Simulation summary

Cl6K3La (Fm-3m)
functional: PBEsol
calculated band gap: 4.49 eV

GaIn3P4 (P-43m)
functional: LDA
volume: 23.4 Å³ per atom

Au2MoO6Ti (P4/mmm)
functional: CHGNet 0.3.0 (machine-learned potential)
lowest optical phonon at the zone centre (negative if imaginary): -353.5 cm⁻¹

CHfNZr (R3m), +2% biaxial strain in the (0001) plane, other dimensions held
functional: PBE
mean distance to the nearest neighbour: 2.331 Å
shortest distance from Hf to its first shell of neighbours: 2.320 Å
longest distance from Hf to its first shell of neighbours: 2.336 Å